Computed values

r²SCAN gives an O atom (neighbours Ga at 1.88 Å (which has 3 O), Ga at 1.88 Å (4 O), Zn at 1.96 Å (4 O); 2.75 Å from the defect) at an O vacancy (charge +1; the missing O was bonded to 3 In and 1 Ga; nearest metals Ga at 1.8 Å, In at 2.4 Å, In at 2.5 Å, In at 2.6 Å and Zn at 3.0 Å) in amorphous In-Ga-Zn oxide (In:Ga:Zn = 1:3:2) (remark: a learned potential made the glass; this form is never the stable one in HSE06) a s-projected atomic spin population (PAW sphere) of 0.008 electrons and a p component of the local spin magnetization in the PAW sphere of 0.045 electrons.